| Formula | Symmetry | Case | Functional | Remark | Result |
|---|---|---|---|---|---|
| Fe<sub>10</sub>Si<sub>6</sub>C | P-31m | - | PBE | - | volume 10.8 Å³/atom |
| Au<sub>3</sub>Ag<sub>3</sub>Ga<sub>2</sub> | P-6m2 | - | PBE+D3 | doubtful: it includes the strain energy of another functional's geometry | formation energy -0.08 eV/atom |
| Hf3ZrO8 | P-42m | -3.6% biaxial strain in the (001) plane | PET-MAD-S 1.6+D3(BJ) (machine-learned potential) | - | energy relative to the unstrained cell 57.44 meV/atom; mean in-plane stress, positive in tension -24.23 GPa |
| K<sub>5</sub>AgTe<sub>3</sub> | P-62m | P = 2 GPa | r2SCANh | - | theoretical smallest direct gap 2.035 eV |
| NaLi<sub>3</sub>H<sub>4</sub> | Pmmm | (100) biaxial strain, ε = +0.75% | GW (G0W0@PBE) | - | theoretical band gap 5.24 eV |
| CsCl-type MgPd | Pm-3m | - | LDA | - | density of states within about 0.2 eV of the Fermi level 0.424 states/eV per atom; Drude plasma energy (mean over directions) 7.607 eV; resistivity times mean free path, ρλ (mean over directions) 8.068 10⁻¹⁶ Ω m² |
| Cd<sub>5</sub>SSe<sub>2</sub>Te<sub>2</sub> | Imm2 | - | PBEsol | - | formation energy -0.37 eV/atom |
| YSi2 | P6/mmm | - | WC | - | density of states within about 0.2 eV of the Fermi level 0.601 states/eV per atom; mean Fermi velocity 6.778 10⁵ m/s |